Si$_4$C$_3$Ge [Cm, #8], -1.5% uniaxial strain along [100]; PBEsol; density of states within about 0.2 eV of the Fermi level 0.146 states/eV per atom; energy relative to the unstrained cell 2.603 meV/atom; uniaxial stress, positive in tension -4.346 GPa